Simulation summary

Calculations on Rb2GeBr2I2 [#139] with vdW-DF3-opt2 yield a direction-averaged hole mass mh (harmonic mean) of 0.217 m₀.
With SCAN, we obtain for Mg3HgZnTe5 [R3m] a direction-averaged hole mass mh (harmonic mean) of 0.202 m₀.